First-principles data

Q: What does HSE give for a sheet of Mo2WS3Te3 (remark: doubtful: it includes the strain energy of another functional's geometry)?
A: The mixing energy relative to isostructural MoSTe and WSTe sheets is -3.176 meV atom⁻¹.